First-principles data

With LAK, we obtain for MnNi (P4/mmm) a net magnetization of 2.49 μB/atom.

Calculations on NaV2O4 (C2/c) with BLYP yield a net magnetization of 0.43 μB/atom.

Calculations on alpha-Ce3Al with vdW-DF2 yield a net magnetization of 0.84 μB/atom.

With r2SCAN, we obtain for C15 LaRu2 (Fd-3m) (remark: in its own antiferromagnetic order) a net magnetization of 0.00 μB/atom.

Calculations on Pb2MnO4 (P-421c) with revPBE (remark: in its own antiferromagnetic order) yield a net magnetization of 0.00 μB/atom.

With PBEsol, we obtain for BaMn2Sb2 (I4/mmm) (remark: in its own antiferromagnetic order) a net magnetization of 0.00 μB/atom.

Calculations on calcite-type FeBO3 with AM05 (remark: in its own antiferromagnetic order) yield a net magnetization of 0.00 μB/atom.

Calculations on CsCl-type YRh with LAK yield a net magnetization of 0.00 μB/atom.

Calculations on columbite-type NiNb2O6 with HSE06 yield a net magnetization of 0.22 μB/atom.

With HSE06+D3, we obtain for La5Si3 (I4/mcm) a net magnetization of 0.00 μB/atom.

Calculations on YNi2B2C (I4/mmm) with LAK yield a net magnetization of 0.02 μB/atom.

With HSE06, we obtain for HfAu2 (I4/mmm) a net magnetization of 0.09 μB/atom.

Calculations on 1T-NiTe2 (P-3m1) with LDA yield a net magnetization of 0.00 μB/atom.

Calculations on YMnO3 (P63cm) with HSE06+D3 yield a net magnetization of 0.27 μB/atom. When YMnO3 (hexagonal, P63cm) is measured, the saturation moment per atom is 0.04 μB (in a saturating field, average per Mn over oxygen-deficient strained film on Al2O3 with coexisting ferromagnetic and antiferromagnetic regions, SQUID magnetometry).

Calculations on Er-211 (BaEr2CuO5) with r²SCAN+rVV10 (remark: in its own antiferromagnetic order; 4f moments left out) yield a net magnetization of 0.00 μB/atom.

Calculations on B19 TiPd with B3LYP (remark: in its own antiferromagnetic order) yield a net magnetization of 0.00 μB/atom.

With RPBE, we obtain for Fe4O5 (Cmcm) (remark: in its own antiferromagnetic order) a net magnetization of 0.00 μB/atom.

With BLYP, we obtain for EuCdGeS4 (Ama2) (remark: in its own antiferromagnetic order) a net magnetization of 0.00 μB/atom.

With r²SCANh, we obtain for Cu2CoSnS4 (I-42m) (remark: in its own antiferromagnetic order) a net magnetization of 0.00 μB/atom.

With RPBE, we obtain for trirutile CoTa2O6 (remark: in its own antiferromagnetic order) a net magnetization of 0.00 μB/atom.

With vdW-DF3-opt2, we obtain for GaV4S8 (F-43m) a net magnetization of 0.06 μB/atom. In experiments on it, the saturation moment per atom is 0.062 μB.

Calculations on chromite (FeCr2O4) with vdW-DF3-opt2 yield a net magnetization of 0.14 μB/atom. In experiments on it, the saturation moment per atom is 0.11 μB (spinel).

With PBE, we obtain for CuCd(SeO3)2 (P21/c) (remark: in its own antiferromagnetic order) a net magnetization of 0.00 μB/atom.

With PBE+D3, we obtain for LaNiO2 (P4/mmm) (remark: in its own antiferromagnetic order) a net magnetization of 0.00 μB/atom.